Relaxed structures from a DFT study of NiCp(NO) adsorbed on Ni/Si-terminated NiSi(111) precovered with 5.2 CH3 per nm²

They can include metastable forms and reference structures, such as a clean host or a free molecule. Learned potentials proposed many of the starting structures, and made any amorphous part.

A slab (C11H23NNi43OSi48), relaxed in rev-vdW-DF2 with the first 51 atoms held:
127
Lattice="12.2077 0 0 -3.6401 9.4845 0 0 0 27.5" pbc="T T F"
Si 10.925 0.632 6
Si 5.643 3.794 6
Si 0.36 6.955 6
Ni 10.224 2.833 6.214
Ni 4.942 5.995 6.214
Ni -0.341 9.156 6.214
Si 5.426 0.475 6.349
Si 0.144 3.637 6.349
Si 7.069 6.798 6.349
Si 1.746 1.488 6.425
Si 8.671 4.65 6.425
Si 3.389 7.811 6.425
Ni 3.874 2.291 6.56
Ni -1.409 5.453 6.56
Ni 5.516 8.614 6.56
Si 8.455 1.331 6.774
Si 3.172 4.492 6.774
Si -2.11 7.654 6.774
Ni 6.365 2.25 7.511
Ni 1.083 5.412 7.511
Ni 8.008 8.573 7.511
Ni -0.119 1.743 7.78
Ni 6.806 4.905 7.78
Ni 1.523 8.066 7.78
Si 9.998 2.662 8.517
Si 4.716 5.824 8.517
Si -0.567 8.985 8.517
Ni 2.372 1.702 8.731
Ni 9.297 4.863 8.731
Ni 4.015 8.025 8.731
Si 6.102 0.357 8.942
Si 4.499 2.505 8.866
Si 0.82 3.518 8.942
Si -0.783 5.667 8.866
Si 7.745 6.68 8.942
Si 6.142 8.828 8.866
Ni 8.229 1.16 9.077
Ni 2.947 4.321 9.077
Ni -2.336 7.483 9.077
Si 0.603 0.2 9.291
Si 7.528 3.361 9.291
Si 2.246 6.522 9.291
Ni 10.721 1.119 10.028
Ni 5.438 4.28 10.028
Ni 0.156 7.441 10.028
Ni 4.236 0.612 10.296
Ni -1.046 3.773 10.296
Ni 5.879 6.934 10.296
Si 2.147 1.531 11.033
Si 9.072 4.692 11.033
Si 3.789 7.854 11.033
Ni 6.739 0.604 11.23
Ni 1.412 3.73 11.284
Si -0.111 5.565 11.341
Ni 8.364 6.886 11.289
Si 8.873 1.42 11.397
Si 5.172 2.393 11.414
Si 3.555 4.513 11.407
Si -1.718 7.7 11.435
Si 6.818 8.716 11.445
Ni 0.384 0.043 11.593
Ni 7.33 3.213 11.585
Ni 2.049 6.387 11.586
Si 6.596 5.391 11.737
Si 1.34 8.573 11.723
Si -0.386 2.231 11.819
Ni 4.446 6.236 12.673
Ni -0.801 9.423 12.7
Ni 3.314 2.627 12.83
Ni 9.689 3.179 12.762
Ni -1.947 5.777 12.795
Ni 4.893 8.901 12.779
Ni 0.537 5.565 13.454
Si 6.626 0.481 13.584
Ni 5.763 2.595 13.596
Si 1.278 3.385 13.654
Ni 7.191 8.931 13.691
Si 8.346 6.551 13.83
Si 0.95 0.087 13.925
Si 9.404 1.215 13.915
Ni 6.519 5.026 13.891
Ni 1.328 8.203 13.855
Ni -0.549 1.869 14.007
Si 2.578 6.25 13.997
Si -0.829 7.37 14.085
Si 4.268 4.282 14.198
Si 5.777 7.221 14.239
Si 4.225 0.992 14.264
Si -1.072 4.186 14.339
Si 7.81 3.098 14.372
N 8.653 8.127 14.608
O -0.927 7.559 15.645
C 2.314 7.184 15.691
H 1.523 7.98 15.745
Ni 12.042 0.019 15.905
C 4.059 0.891 16.148
C 3.872 4.23 16.09
C 5.639 7.29 16.13
H 3.225 7.62 16.109
H 2.917 3.701 16.227
C -1.204 4.541 16.195
C 7.871 3.151 16.298
H -1.287 5.636 16.309
H 1.892 6.416 16.36
H 5.17 8.232 16.447
H -0.043 9.407 16.389
H 6.667 7.278 16.513
H 5.061 0.953 16.604
H 3.446 1.701 16.557
H 6.901 2.757 16.642
H 4.664 3.682 16.62
H 3.764 5.215 16.555
H 5.104 6.442 16.568
H 8.666 2.519 16.72
H 10.155 4.053 16.683
H -0.27 4.219 16.684
H 7.974 4.178 16.68
H 1.43 1.991 17.107
H 10.963 2.302 17.263
C 0.718 1.21 17.355
C 11.497 1.373 17.416
H -1.662 8.848 17.612
C -2.63 9.336 17.645
C 10.919 0.131 17.808
C 8.329 8.671 17.904
H 6.221 9.429 17.962
H 8.227 7.613 18.135

A slab (C11H23NNi43OSi48), relaxed in rev-vdW-DF2 with the first 51 atoms held:
127
Lattice="12.2077 0 0 -3.6401 9.4845 0 0 0 27.5" pbc="T T F"
Si 10.925 0.632 6
Si 5.643 3.794 6
Si 0.36 6.955 6
Ni 10.224 2.833 6.214
Ni 4.942 5.995 6.214
Ni -0.341 9.156 6.214
Si 5.426 0.475 6.349
Si 0.144 3.637 6.349
Si 7.069 6.798 6.349
Si 1.746 1.488 6.425
Si 8.671 4.65 6.425
Si 3.389 7.811 6.425
Ni 3.874 2.291 6.56
Ni -1.409 5.453 6.56
Ni 5.516 8.614 6.56
Si 8.455 1.331 6.774
Si 3.172 4.492 6.774
Si -2.11 7.654 6.774
Ni 6.365 2.25 7.511
Ni 1.083 5.412 7.511
Ni 8.008 8.573 7.511
Ni -0.119 1.743 7.78
Ni 6.806 4.905 7.78
Ni 1.523 8.066 7.78
Si 9.998 2.662 8.517
Si 4.716 5.824 8.517
Si -0.567 8.985 8.517
Ni 2.372 1.702 8.731
Ni 9.297 4.863 8.731
Ni 4.015 8.025 8.731
Si 6.102 0.357 8.942
Si 4.499 2.505 8.866
Si 0.82 3.518 8.942
Si -0.783 5.667 8.866
Si 7.745 6.68 8.942
Si 6.142 8.828 8.866
Ni 8.229 1.16 9.077
Ni 2.947 4.321 9.077
Ni -2.336 7.483 9.077
Si 0.603 0.2 9.291
Si 7.528 3.361 9.291
Si 2.246 6.522 9.291
Ni 10.721 1.119 10.028
Ni 5.438 4.28 10.028
Ni 0.156 7.441 10.028
Ni 4.236 0.612 10.296
Ni -1.046 3.773 10.296
Ni 5.879 6.934 10.296
Si 2.147 1.531 11.033
Si 9.072 4.692 11.033
Si 3.789 7.854 11.033
Ni 6.734 0.575 11.234
Ni 8.378 6.906 11.175
Ni 1.394 3.751 11.334
Si 8.868 1.386 11.427
Si 5.193 2.393 11.371
Si 3.576 4.566 11.413
Si -0.134 5.568 11.448
Si 6.805 8.715 11.433
Si -1.686 7.697 11.463
Ni -3.24 9.462 11.511
Ni 7.313 3.215 11.607
Ni 2.042 6.337 11.574
Si 6.629 5.414 11.745
Si -0.344 2.178 11.757
Si 1.314 8.563 11.819
Ni 3.338 2.618 12.65
Ni 4.459 6.332 12.699
Ni -0.789 9.455 12.747
Ni 9.673 3.132 12.755
Ni -2.025 5.803 12.846
Ni 4.959 8.982 12.844
Si 8.18 6.731 13.492
Si 6.571 0.308 13.577
Ni 5.704 2.453 13.587
Ni 0.483 5.68 13.649
Ni 7.44 8.947 13.595
Si 1.04 3.43 13.675
Si 0.912 0.402 13.777
Ni -0.626 1.95 13.942
Ni 6.415 5.09 13.904
Si 7.767 3.219 13.99
Si 4.289 4.289 13.982
Si 2.57 6.536 13.969
Ni 1.146 8.274 14.017
Si -1.032 7.462 14.133
Si 9.454 1.132 14.248
Si 5.874 7.395 14.29
Si -1.243 4.234 14.365
Si 4.067 1.102 14.496
N 2.621 3.281 14.572
O 2.948 2.137 15.388
Ni 2.794 4.904 15.636
C 7.463 4.178 15.677
H 6.62 4.937 15.699
C -1.71 7.693 15.93
H 1.144 8.526 16.026
C 4.524 0.128 16.111
C 8.971 1.146 16.122
H 8.341 4.684 16.091
H -2.68 7.193 16.054
C 5.986 7.557 16.195
H -1.853 8.754 16.181
H 8.152 0.435 16.301
C -1.466 4.261 16.253
H 7.074 3.416 16.371
H 6.686 8.374 16.407
H 5.41 0.619 16.542
H 8.639 2.127 16.475
H 10.148 3.409 16.603
H -1.918 5.19 16.625
H 6.417 6.651 16.64
H 9.839 0.853 16.73
H -0.468 4.17 16.692
H -0.993 7.27 16.652
H 5.033 7.779 16.688
H 3.681 0.186 16.815
H 2.996 7.365 17.024
H 0.628 6.088 17.223
C 2.867 6.297 17.175
C 1.604 5.625 17.325
C 3.906 5.334 17.417
H 4.971 5.526 17.435
C 3.289 4.085 17.648
C 1.871 4.265 17.589
H 1.143 3.465 17.695
H 3.798 3.136 17.789

A slab (C11H23NNi43OSi48), relaxed in rev-vdW-DF2 with the first 51 atoms held:
127
Lattice="12.2077 0 0 -3.6401 9.4845 0 0 0 27.5" pbc="T T F"
Si 10.925 0.632 6
Si 5.643 3.794 6
Si 0.36 6.955 6
Ni 10.224 2.833 6.214
Ni 4.942 5.995 6.214
Ni -0.341 9.156 6.214
Si 5.426 0.475 6.349
Si 0.144 3.637 6.349
Si 7.069 6.798 6.349
Si 1.746 1.488 6.425
Si 8.671 4.65 6.425
Si 3.389 7.811 6.425
Ni 3.874 2.291 6.56
Ni -1.409 5.453 6.56
Ni 5.516 8.614 6.56
Si 8.455 1.331 6.774
Si 3.172 4.492 6.774
Si -2.11 7.654 6.774
Ni 6.365 2.25 7.511
Ni 1.083 5.412 7.511
Ni 8.008 8.573 7.511
Ni -0.119 1.743 7.78
Ni 6.806 4.905 7.78
Ni 1.523 8.066 7.78
Si 9.998 2.662 8.517
Si 4.716 5.824 8.517
Si -0.567 8.985 8.517
Ni 2.372 1.702 8.731
Ni 9.297 4.863 8.731
Ni 4.015 8.025 8.731
Si 6.102 0.357 8.942
Si 4.499 2.505 8.866
Si 0.82 3.518 8.942
Si -0.783 5.667 8.866
Si 7.745 6.68 8.942
Si 6.142 8.828 8.866
Ni 8.229 1.16 9.077
Ni 2.947 4.321 9.077
Ni -2.336 7.483 9.077
Si 0.603 0.2 9.291
Si 7.528 3.361 9.291
Si 2.246 6.522 9.291
Ni 10.721 1.119 10.028
Ni 5.438 4.28 10.028
Ni 0.156 7.441 10.028
Ni 4.236 0.612 10.296
Ni -1.046 3.773 10.296
Ni 5.879 6.934 10.296
Si 2.147 1.531 11.033
Si 9.072 4.692 11.033
Si 3.789 7.854 11.033
Ni 6.734 0.575 11.233
Ni 8.378 6.906 11.175
Ni 1.394 3.751 11.334
Si 8.868 1.387 11.426
Si 5.193 2.392 11.372
Si 3.576 4.566 11.413
Si -0.134 5.568 11.449
Si 6.805 8.715 11.433
Si -1.686 7.696 11.463
Ni -3.24 9.462 11.511
Ni 7.313 3.215 11.606
Ni 2.042 6.337 11.574
Si 6.628 5.413 11.745
Si -0.344 2.178 11.756
Si 1.314 8.563 11.819
Ni 3.339 2.619 12.649
Ni 4.457 6.333 12.7
Ni -0.79 9.456 12.748
Ni 9.672 3.133 12.756
Ni -2.026 5.803 12.848
Ni 4.958 8.984 12.843
Si 8.178 6.734 13.491
Si 6.569 0.311 13.576
Ni 5.705 2.457 13.589
Ni 7.439 8.949 13.596
Si 1.04 3.429 13.674
Ni 0.483 5.679 13.651
Si 0.911 0.403 13.777
Ni -0.627 1.95 13.941
Ni 6.411 5.096 13.906
Si 7.767 3.229 13.99
Si 4.286 4.291 13.983
Si 2.569 6.539 13.969
Ni 1.145 8.276 14.017
Si -1.031 7.462 14.134
Si 9.452 1.134 14.246
Si 5.871 7.399 14.291
Si -1.243 4.234 14.366
Si 4.067 1.104 14.496
N 2.622 3.283 14.571
O 2.949 2.139 15.389
Ni 2.787 4.906 15.636
C 7.466 4.192 15.676
H 6.619 4.948 15.7
C -1.71 7.692 15.931
H 1.138 8.527 16.027
C 4.521 0.129 16.111
C 8.961 1.149 16.119
H 8.344 4.703 16.085
H -2.673 7.179 16.059
C 5.98 7.564 16.196
H -1.867 8.752 16.178
H 8.153 0.424 16.297
C -1.464 4.245 16.254
H 7.082 3.431 16.375
H 6.668 8.391 16.408
H 5.408 0.619 16.543
H 8.611 2.125 16.467
H 10.112 3.417 16.593
H -1.873 5.188 16.639
H 6.423 6.665 16.642
H 9.831 0.872 16.732
H -0.47 4.1 16.69
H -0.986 7.283 16.654
H 5.023 7.774 16.688
H 3.677 0.189 16.814
H 2.955 7.37 17.025
H 0.605 6.053 17.228
C 2.841 6.299 17.175
C 1.589 5.607 17.327
C 3.896 5.352 17.414
H 4.958 5.561 17.429
C 3.3 4.095 17.646
C 1.879 4.252 17.59
H 1.164 3.44 17.698
H 3.825 3.154 17.787

A slab (C11H23NNi43OSi48), relaxed in rev-vdW-DF2 with the first 51 atoms held:
127
Lattice="12.2077 0 0 -3.6401 9.4845 0 0 0 27.5" pbc="T T F"
Si 10.925 0.632 6
Si 5.643 3.794 6
Si 0.36 6.955 6
Ni 10.224 2.833 6.214
Ni 4.942 5.995 6.214
Ni -0.341 9.156 6.214
Si 5.426 0.475 6.349
Si 0.144 3.637 6.349
Si 7.069 6.798 6.349
Si 1.746 1.488 6.425
Si 8.671 4.65 6.425
Si 3.389 7.811 6.425
Ni 3.874 2.291 6.56
Ni -1.409 5.453 6.56
Ni 5.516 8.614 6.56
Si 8.455 1.331 6.774
Si 3.172 4.492 6.774
Si -2.11 7.654 6.774
Ni 6.365 2.25 7.511
Ni 1.083 5.412 7.511
Ni 8.008 8.573 7.511
Ni -0.119 1.743 7.78
Ni 6.806 4.905 7.78
Ni 1.523 8.066 7.78
Si 9.998 2.662 8.517
Si 4.716 5.824 8.517
Si -0.567 8.985 8.517
Ni 2.372 1.702 8.731
Ni 9.297 4.863 8.731
Ni 4.015 8.025 8.731
Si 6.102 0.357 8.942
Si 4.499 2.505 8.866
Si 0.82 3.518 8.942
Si -0.783 5.667 8.866
Si 7.745 6.68 8.942
Si 6.142 8.828 8.866
Ni 8.229 1.16 9.077
Ni 2.947 4.321 9.077
Ni -2.336 7.483 9.077
Si 0.603 0.2 9.291
Si 7.528 3.361 9.291
Si 2.246 6.522 9.291
Ni 10.721 1.119 10.028
Ni 5.438 4.28 10.028
Ni 0.156 7.441 10.028
Ni 4.236 0.612 10.296
Ni -1.046 3.773 10.296
Ni 5.879 6.934 10.296
Si 2.147 1.531 11.033
Si 9.072 4.692 11.033
Si 3.789 7.854 11.033
Ni 6.716 0.579 11.225
Ni 1.446 3.728 11.31
Ni 8.365 6.904 11.286
Si 8.848 1.375 11.429
Si 5.234 2.386 11.426
Si -0.064 5.541 11.351
Si -1.71 7.668 11.438
Si 3.606 4.512 11.457
Ni 2.092 6.329 11.529
Si 6.767 8.706 11.478
Ni 0.355 0.008 11.568
Ni 7.361 3.204 11.607
Si 6.577 5.394 11.72
Si 1.374 8.53 11.676
Si -0.355 2.224 11.799
Ni -0.717 9.405 12.586
Ni 4.407 6.289 12.74
Ni 3.368 2.493 12.781
Ni 9.727 3.162 12.752
Ni -1.899 5.718 12.754
Ni 4.806 8.885 12.874
Ni 0.656 5.549 13.497
Ni 5.791 2.467 13.648
Si 1.346 3.345 13.668
Ni 7.262 8.958 13.67
Si 1.001 0.125 13.793
Ni 6.522 4.943 13.819
Si 8.407 6.751 13.752
Ni 1.708 7.982 13.778
Si 9.418 1.201 13.897
Si -0.555 7.416 13.874
Ni -0.52 1.861 14.002
Si 4.324 4.234 13.952
Si 4.367 0.746 14.204
Si 5.941 7.187 14.249
Si 6.861 0.456 14.347
Si 7.844 3.064 14.343
Si -0.998 4.188 14.32
Si 2.615 5.871 14.509
N -2.864 8.031 14.78
O -1.462 7.607 15.298
Ni -3.62 9.432 15.844
C 3.837 0.878 16.025
H 2.774 1.148 16.057
C 5.745 6.873 16.123
C 7.936 3.496 16.218
C -1.092 4.542 16.189
C 7.082 0.253 16.254
H -1.269 5.622 16.311
H 5.335 5.866 16.298
H 8.298 4.521 16.377
C 2.474 5.992 16.418
H 8.147 0.293 16.523
H 4.42 1.672 16.516
H 6.906 3.438 16.603
H -0.116 4.296 16.633
H 6.738 6.925 16.587
H 5.087 7.609 16.602
H 3.028 8.779 16.596
H 0.337 9.417 16.568
H 10.337 4 16.732
H 1.493 6.419 16.675
H 6.567 1.056 16.799
H 8.558 2.795 16.794
H 2.53 4.969 16.829
H 10.664 2.092 16.9
H 3.258 6.59 16.896
C 11.31 1.27 17.176
H 1.149 2.215 17.157
C 0.529 1.341 17.345
H 6.215 9.095 17.577
C 7.24 9.444 17.557
C 0.973 0.062 17.753
C 8.389 8.692 17.878
H -1.637 9.242 17.916
H 8.416 7.642 18.163

A slab (C11H23NNi43OSi48), relaxed in rev-vdW-DF2 with the first 51 atoms held:
127
Lattice="12.2077 0 0 -3.6401 9.4845 0 0 0 27.5" pbc="T T F"
Si 10.925 0.632 6
Si 5.643 3.794 6
Si 0.36 6.955 6
Ni 10.224 2.833 6.214
Ni 4.942 5.995 6.214
Ni -0.341 9.156 6.214
Si 5.426 0.475 6.349
Si 0.144 3.637 6.349
Si 7.069 6.798 6.349
Si 1.746 1.488 6.425
Si 8.671 4.65 6.425
Si 3.389 7.811 6.425
Ni 3.874 2.291 6.56
Ni -1.409 5.453 6.56
Ni 5.516 8.614 6.56
Si 8.455 1.331 6.774
Si 3.172 4.492 6.774
Si -2.11 7.654 6.774
Ni 6.365 2.25 7.511
Ni 1.083 5.412 7.511
Ni 8.008 8.573 7.511
Ni -0.119 1.743 7.78
Ni 6.806 4.905 7.78
Ni 1.523 8.066 7.78
Si 9.998 2.662 8.517
Si 4.716 5.824 8.517
Si -0.567 8.985 8.517
Ni 2.372 1.702 8.731
Ni 9.297 4.863 8.731
Ni 4.015 8.025 8.731
Si 6.102 0.357 8.942
Si 4.499 2.505 8.866
Si 0.82 3.518 8.942
Si -0.783 5.667 8.866
Si 7.745 6.68 8.942
Si 6.142 8.828 8.866
Ni 8.229 1.16 9.077
Ni 2.947 4.321 9.077
Ni -2.336 7.483 9.077
Si 0.603 0.2 9.291
Si 7.528 3.361 9.291
Si 2.246 6.522 9.291
Ni 10.721 1.119 10.028
Ni 5.438 4.28 10.028
Ni 0.156 7.441 10.028
Ni 4.236 0.612 10.296
Ni -1.046 3.773 10.296
Ni 5.879 6.934 10.296
Si 2.147 1.531 11.033
Si 9.072 4.692 11.033
Si 3.789 7.854 11.033
Ni 6.741 0.557 11.194
Ni 8.35 6.899 11.224
Ni 1.383 3.743 11.343
Si 8.88 1.376 11.439
Si 5.203 2.382 11.426
Si 3.574 4.554 11.41
Si 6.787 8.712 11.412
Ni 7.322 3.158 11.549
Si -0.135 5.564 11.471
Si -1.691 7.691 11.458
Ni -3.254 9.442 11.48
Ni 2.034 6.328 11.574
Si -0.38 2.176 11.841
Si 6.619 5.378 11.759
Si 1.309 8.562 11.81
Ni 3.344 2.632 12.662
Ni 9.72 3.117 12.749
Ni 4.443 6.335 12.685
Ni -0.795 9.479 12.727
Ni -2.016 5.818 12.836
Ni 4.941 8.994 12.831
Si 6.533 0.354 13.529
Si 8.143 6.638 13.573
Ni 7.433 8.9 13.56
Si 0.881 0.442 13.657
Ni 5.742 2.552 13.668
Si 1.01 3.468 13.691
Ni 0.458 5.694 13.721
Si 7.792 3.483 13.834
Ni 6.347 5.147 13.946
Si 2.547 6.628 13.909
Si 4.247 4.335 14.024
Ni 1.104 8.331 14.006
Si -1.07 7.509 14.135
Si 9.479 1.138 14.231
Ni -0.607 1.994 14.179
Si 5.833 7.423 14.297
Si -1.363 4.274 14.437
Si 4.082 1.148 14.49
N 2.62 3.31 14.541
O 2.96 2.184 15.383
Ni 2.509 4.976 15.564
C -1.807 7.851 15.893
C 8.742 1.182 16.01
H -2.825 7.452 15.99
H 1.157 8.573 16.008
C 4.525 0.171 16.102
H 7.804 0.612 16.056
H 9.273 5.191 16.132
H -1.857 8.931 16.095
C -0.289 1.626 16.155
C 10.189 4.587 16.199
C 5.828 7.457 16.203
H 8.523 2.208 16.338
H 11.712 0.572 16.384
H 0.763 1.837 16.39
H 5.404 0.667 16.541
H 6.701 8.046 16.523
H 5.957 6.437 16.589
H 4.931 7.904 16.646
H 9.462 0.744 16.715
H 9.943 3.651 16.715
H -1.188 7.398 16.681
H 3.679 0.216 16.802
H 11.267 2.249 16.779
H -1.293 5.132 16.814
H 0.475 6.528 16.896
H 3.023 7.39 16.946
C 1.339 5.909 17.104
C 2.707 6.362 17.09
C 1.337 4.532 17.424
C 3.536 5.249 17.443
H 0.47 3.881 17.477
C 2.689 4.128 17.626
H 4.614 5.253 17.559
H 3.02 3.111 17.82

A slab (C11H23NNi43OSi48), relaxed in rev-vdW-DF2 with the first 51 atoms held:
127
Lattice="12.2077 0 0 -3.6401 9.4845 0 0 0 27.5" pbc="T T F"
Si 10.925 0.632 6
Si 5.643 3.794 6
Si 0.36 6.955 6
Ni 10.224 2.833 6.214
Ni 4.942 5.995 6.214
Ni -0.341 9.156 6.214
Si 5.426 0.475 6.349
Si 0.144 3.637 6.349
Si 7.069 6.798 6.349
Si 1.746 1.488 6.425
Si 8.671 4.65 6.425
Si 3.389 7.811 6.425
Ni 3.874 2.291 6.56
Ni -1.409 5.453 6.56
Ni 5.516 8.614 6.56
Si 8.455 1.331 6.774
Si 3.172 4.492 6.774
Si -2.11 7.654 6.774
Ni 6.365 2.25 7.511
Ni 1.083 5.412 7.511
Ni 8.008 8.573 7.511
Ni -0.119 1.743 7.78
Ni 6.806 4.905 7.78
Ni 1.523 8.066 7.78
Si 9.998 2.662 8.517
Si 4.716 5.824 8.517
Si -0.567 8.985 8.517
Ni 2.372 1.702 8.731
Ni 9.297 4.863 8.731
Ni 4.015 8.025 8.731
Si 6.102 0.357 8.942
Si 4.499 2.505 8.866
Si 0.82 3.518 8.942
Si -0.783 5.667 8.866
Si 7.745 6.68 8.942
Si 6.142 8.828 8.866
Ni 8.229 1.16 9.077
Ni 2.947 4.321 9.077
Ni -2.336 7.483 9.077
Si 0.603 0.2 9.291
Si 7.528 3.361 9.291
Si 2.246 6.522 9.291
Ni 10.721 1.119 10.028
Ni 5.438 4.28 10.028
Ni 0.156 7.441 10.028
Ni 4.236 0.612 10.296
Ni -1.046 3.773 10.296
Ni 5.879 6.934 10.296
Si 2.147 1.531 11.033
Si 9.072 4.692 11.033
Si 3.789 7.854 11.033
Ni 6.711 0.576 11.235
Ni 1.427 3.738 11.241
Ni 8.353 6.899 11.236
Si 8.865 1.354 11.449
Si 5.158 2.392 11.45
Si -1.701 7.679 11.448
Ni 7.32 3.157 11.532
Si 3.582 4.515 11.451
Si -0.125 5.553 11.45
Ni 2.039 6.317 11.532
Si 6.801 8.714 11.454
Ni -3.246 9.48 11.533
Si 1.336 8.537 11.749
Si -0.308 2.215 11.755
Si 6.618 5.377 11.751
Ni 9.729 3.119 12.704
Ni 4.448 6.278 12.71
Ni -0.836 9.44 12.708
Ni 3.282 2.64 12.847
Ni -2.001 5.803 12.844
Ni 4.926 8.963 12.848
Si 6.506 0.269 13.603
Ni 5.784 2.534 13.627
Si 1.224 3.434 13.616
Ni 0.502 5.695 13.629
Si 8.152 6.6 13.61
Ni 7.425 8.862 13.637
Si 0.898 0.324 13.822
Si 7.825 3.471 13.828
Si 2.543 6.636 13.827
Ni -0.575 1.943 13.916
Ni 6.359 5.099 13.908
Ni 1.073 8.26 13.906
Si 9.51 1.12 14.189
Si 4.236 4.273 14.19
Si -1.047 7.434 14.184
Si 4.161 1.037 14.314
Si -1.131 4.205 14.317
Si 5.802 7.36 14.32
C 8.903 1.25 16.009
C 3.658 4.398 16.02
C -1.61 7.593 16.018
H 7.876 0.878 16.13
C 3.885 1.05 16.199
H 2.78 3.763 16.2
C -1.446 4.251 16.191
H -2.522 7.015 16.219
C 5.518 7.358 16.204
H 3.397 5.424 16.309
H -1.805 8.64 16.281
H 8.941 2.285 16.374
H 9.716 4.52 16.409
H 2.868 1.388 16.453
H 4.537 7.789 16.459
H 4.039 0.043 16.616
H 9.574 0.638 16.631
H -1.225 3.275 16.646
H 5.565 6.336 16.604
H 4.608 1.731 16.671
H 4.48 4.055 16.669
H -0.785 4.994 16.657
H -0.799 7.221 16.666
H 6.305 7.951 16.693
H -0.116 0.569 17.071
C -0.01 0.724 18.144
H 2.104 0.073 18.546
O 1.41 5.152 18.535
H 10.201 1.57 18.736
N 1.131 4.031 18.735
C 1.162 0.466 18.92
C 11.2 1.254 19.021
Ni 0.671 2.513 19.018
C 0.89 0.836 20.271
C -0.451 1.323 20.335
H 1.589 0.778 21.101
H 11.254 1.699 21.221

A slab (C6H18Ni42Si48), relaxed in rev-vdW-DF2 with the first 51 atoms held:
114
Lattice="12.2077 0 0 -3.6401 9.4845 0 0 0 27.5" pbc="T T F"
Si 10.925 0.632 6
Si 5.643 3.794 6
Si 0.36 6.955 6
Ni 10.224 2.833 6.214
Ni 4.942 5.995 6.214
Ni -0.341 9.156 6.214
Si 5.426 0.475 6.349
Si 0.144 3.637 6.349
Si 7.069 6.798 6.349
Si 1.746 1.488 6.425
Si 8.671 4.65 6.425
Si 3.389 7.811 6.425
Ni 3.874 2.291 6.56
Ni -1.409 5.453 6.56
Ni 5.516 8.614 6.56
Si 8.455 1.331 6.774
Si 3.172 4.492 6.774
Si -2.11 7.654 6.774
Ni 6.365 2.25 7.511
Ni 1.083 5.412 7.511
Ni 8.008 8.573 7.511
Ni -0.119 1.743 7.78
Ni 6.806 4.905 7.78
Ni 1.523 8.066 7.78
Si 9.998 2.662 8.517
Si 4.716 5.824 8.517
Si -0.567 8.985 8.517
Ni 2.372 1.702 8.731
Ni 9.297 4.863 8.731
Ni 4.015 8.025 8.731
Si 6.102 0.357 8.942
Si 4.499 2.505 8.866
Si 0.82 3.518 8.942
Si -0.783 5.667 8.866
Si 7.745 6.68 8.942
Si 6.142 8.828 8.866
Ni 8.229 1.16 9.077
Ni 2.947 4.321 9.077
Ni -2.336 7.483 9.077
Si 0.603 0.2 9.291
Si 7.528 3.361 9.291
Si 2.246 6.522 9.291
Ni 10.721 1.119 10.028
Ni 5.438 4.28 10.028
Ni 0.156 7.441 10.028
Ni 4.236 0.612 10.296
Ni -1.046 3.773 10.296
Ni 5.879 6.934 10.296
Si 2.147 1.531 11.033
Si 9.072 4.692 11.033
Si 3.789 7.854 11.033
Ni 6.728 0.577 11.224
Ni 1.419 3.725 11.236
Ni 8.337 6.899 11.264
Si 3.571 4.522 11.416
Si -1.704 7.674 11.45
Si 6.783 8.713 11.428
Si 8.879 1.377 11.457
Si 5.17 2.386 11.468
Ni 7.321 3.162 11.537
Si -0.137 5.548 11.459
Ni -3.26 9.45 11.494
Ni 2.021 6.339 11.579
Si 1.345 8.555 11.746
Si -0.346 2.204 11.848
Si 6.593 5.373 11.771
Ni 4.458 6.319 12.622
Ni -0.809 9.437 12.697
Ni 3.26 2.612 12.837
Ni 9.736 3.115 12.753
Ni -2.025 5.819 12.84
Ni 4.936 8.987 12.837
Si 6.521 0.279 13.599
Si 1.213 3.502 13.599
Si 8.129 6.591 13.632
Ni 7.422 8.844 13.599
Si 0.881 0.369 13.693
Ni 5.762 2.552 13.656
Ni 0.431 5.687 13.662
Si 7.81 3.495 13.831
Ni 6.314 5.111 13.945
Ni 1.152 8.183 13.896
Si 4.17 4.365 13.973
Si 2.539 6.393 13.961
Si 9.562 1.135 14.223
Ni -0.518 2.026 14.153
Si -1.035 7.486 14.168
Si 4.196 0.98 14.306
Si 5.763 7.38 14.304
Si -1.244 4.257 14.415
H 7.839 0.702 16.039
C 8.834 1.165 16
C -1.613 7.787 15.976
C -0.12 1.877 16.146
H -2.66 7.504 16.145
C 3.906 1.202 16.174
C 10.43 4.562 16.212
H 9.671 5.352 16.247
C 5.377 7.297 16.166
H -1.505 8.847 16.235
H 0.259 0.873 16.384
H 2.856 1.458 16.381
H 8.742 2.187 16.393
H 0.639 2.618 16.44
H 4.448 7.839 16.399
H 4.537 2.036 16.516
H 5.255 6.25 16.481
H 4.177 0.302 16.745
H 9.513 0.602 16.658
H 11.187 2.044 16.745
H 10.009 3.658 16.666
H -0.968 7.206 16.652
H 6.203 7.737 16.744
H -0.914 4.871 16.82
